With r²SCAN, we obtain for C15 PuPt$_{2}$ a DOS within ~0.4 eV of E$_{F}$ of 1.573 states/eV per atom, a near-E$_{F}$ spin polarization of 69.18 % and a maximum site-projected spin moment of 5.137 μB. With PBEsol, we obtain for scandium at the hafnium position ($\mathrm{Sc_{Hf}}$) in Hf-Pt-Ga compound HfPtGa (P$\bar{6}$2c, hexagonal) (1 of 12 replaced) a DOS within ~0.4 eV of E$_{F}$ of 0.368 states/eV per atom. Calculations on bismuth at the titanium position ($\mathrm{Bi_{Ti}}$) (3-fold site) in Ti$_{2}$Mo$_{2}$S$_{7}$Te (P3m1, trigonal) (1 of 8 replaced) with HSE06+D3(BJ) yield a DOS within ~0.4 eV of E$_{F}$ of 0.201 states/eV per atom, a near-E$_{F}$ spin polarization of 10.68 % and a maximum site-projected spin moment of 0.343 μB. Calculations on TiNbSe4 (C2/m) with HSE06 yield a DOS within ~0.4 eV of E$_{F}$ of 0.297 states/eV per atom. With vdW-DF3-opt2, we obtain for a neutral vacancy on the bismuth sublattice ($\mathrm{V_{Bi}}$) in Sr$_{5}$Si$_{2}$Bi (I4/mcm, tetragonal) (calculated in a cell of 32 atoms) a DOS within ~0.4 eV of E$_{F}$ of 0.424 states/eV per atom. Calculations on a neutral vacancy on the lead sublattice ($\mathrm{V_{Pb}}$) in calcium ruthenium lead oxide (CaRuPb$_{2}$O$_{6}$) (P2$_{1}$/c, monoclinic) (calculated in a cell of 40 atoms) with r²SCAN yield a DOS within ~0.4 eV of E$_{F}$ of 0.224 states/eV per atom, a near-E$_{F}$ spin polarization of 59.06 %, a total magnetic moment per cell of 6.014 μB and a maximum site-projected spin moment of 1.457 μB. Calculations on tantalum chromium carbide (Ta$_{5}$CrC$_{6}$) (P$\bar{1}$, triclinic) with r²SCAN yield a DOS within ~0.4 eV of E$_{F}$ of 0.296 states/eV per atom, a near-E$_{F}$ spin polarization of 10.45 % and a maximum site-projected spin moment of 2.347 μB. With OFR2, we obtain for sulfur at the phosphorus position ($\mathrm{S_{P}}$) (site 2 of 2) in zirconium monophosphide (R3m, rhombohedral) (1 of 14 replaced) a DOS within ~0.4 eV of E$_{F}$ of 0.333 states/eV per atom.